Computed values

Ag1 Cs1 P1 Rb1 (P2₁/m) | HSE | calculated least direct gap 1.66 eV | calculated band gap with spin-orbit coupling 1.65 eV
Bi1 Eu1 Rb1 (P4/nmm) | HSE | calculated least direct gap 1.27 eV
Co3 Fe1 Li3 O8 (C2/m) | r2SCAN+U | calculated least direct gap 1.46 eV
K3Cr(PO4)2 (C2/m) | HSE | calculated least direct gap 5.02 eV
CoO₂ (cobalt dioxide) (C2/m) | HSE | calculated least direct gap 2.75 eV
Cl3 I1 Ta1 (Immm) | HSE | calculated least direct gap 2.15 eV | calculated band gap with spin-orbit coupling 2.06 eV | calculated least direct gap with spin-orbit coupling 2.07 eV
Ba1 Ca2 O7 Ti2 (I4/mmm) | HSE | calculated least direct gap 3.54 eV | calculated band gap with spin-orbit coupling 3.25 eV
CdZrF₆ (cadmium hexafluorozirconate) (Fm3̄m) | GW (G0W0 from r2SCAN) | calculated least direct gap 10.72 eV | quasiparticle weight at valence top 0.81 | quasiparticle weight at conduction bottom 0.88 | calculated band gap with spin-orbit coupling 10.14 eV | calculated least direct gap with spin-orbit coupling 10.71 eV
C14H20N2O3 (C2) | HSE | calculated least direct gap 4.90 eV | calculated band gap with spin-orbit coupling 4.85 eV
Hg2 K2 Se1 Te2 (C2/m) | HSE | calculated least direct gap 1.40 eV | calculated band gap with spin-orbit coupling 0.95 eV | calculated least direct gap with spin-orbit coupling 1.18 eV
Na2Y2PaS6 (C2/m) | HSE | calculated least direct gap 1.87 eV
Mo1 Nb2 O8 (P1) | HSE | calculated least direct gap 3.80 eV | calculated band gap with spin-orbit coupling 3.30 eV
Fe2 Na3 S4 (Pnma) | r²SCAN | calculated least direct gap 1.38 eV
As1 Li2 Rb1 S4 (I4̄2m) | HSE | calculated least direct gap 3.04 eV | calculated band gap with spin-orbit coupling 3.02 eV
Cu2O(SeO4) (C2/m) | r²SCAN | calculated least direct gap 1.08 eV
Co2 Mn3 O8 (Pmn2₁) | GW (G0W0 from r2SCAN) | calculated least direct gap 1.38 eV | calculated band gap with spin-orbit coupling 1.30 eV | distance between the two spins' valence tops 0.80 eV | distance between the two spins' conduction bottoms 0.13 eV | quasiparticle weight at valence top 0.60 | quasiparticle weight at conduction bottom 0.67
Sb2OF8 (P2/c) | HSE | calculated least direct gap 4.65 eV | calculated band gap with spin-orbit coupling 4.66 eV | calculated least direct gap with spin-orbit coupling 4.66 eV
C1 Li1 Mn1 Na2 O7 P1 (P2₁/m) | HSE | calculated least direct gap 5.26 eV
Pb3 Sn1 Te4 (Pm3̄m) | HSE | calculated least direct gap 0.36 eV | calculated band gap with spin-orbit coupling 0.00 eV
Ce2 I2 Si1 (P3̄m1) | HSE | calculated least direct gap 0.62 eV
K1 Sb1 Se1 Te1 (P3m1) | r2SCAN+rVV10 | calculated least direct gap 1.50 eV | calculated band gap with spin-orbit coupling 0.83 eV
CaNd2Po4 (P2/m) | HSE (remark: 4f levels left out) | calculated least direct gap 0.82 eV
C₁₂H₁₂N₂O₂S₂Zn (Fdd2) | r2SCAN+rVV10 | calculated least direct gap 2.38 eV
Au₂S (gold(I) sulfide) (P4/nmm) | HSE | calculated least direct gap 1.06 eV | calculated band gap with spin-orbit coupling 0.00 eV
KPrSiSe4 (P21) | HSE (remark: 4f levels left out) | calculated least direct gap 3.03 eV
Ag2 K2 Sn1 Te4 (Fmm2) | r2SCAN+rVV10 | calculated least direct gap 0.54 eV | calculated band gap with spin-orbit coupling 0.56 eV
Ac1 Ce1 O8 Pa2 (I4̄m2) | r²SCAN | calculated least direct gap 0.16 eV | calculated band gap with spin-orbit coupling 0.08 eV
C₁₁H₁₁Cl₂N₃O₃ (P1̄) | HSE | calculated least direct gap 3.70 eV | calculated band gap with spin-orbit coupling 3.51 eV
Ce1 Co2 Cs1 F8 (R3̄) | HSE | calculated least direct gap 3.99 eV
Hg3 In2 S6 (R3) | HSE | calculated least direct gap 1.51 eV | calculated band gap with spin-orbit coupling 1.49 eV | calculated least direct gap with spin-orbit coupling 1.49 eV
As4 Ba3 O19 U2 (C2/c) | HSE | calculated least direct gap 4.52 eV | calculated band gap with spin-orbit coupling 4.30 eV | calculated least direct gap with spin-orbit coupling 4.30 eV
Ac1 P1 Se1 (I4mm) | HSE | calculated least direct gap 0.64 eV | calculated band gap with spin-orbit coupling 0.62 eV | calculated least direct gap with spin-orbit coupling 0.65 eV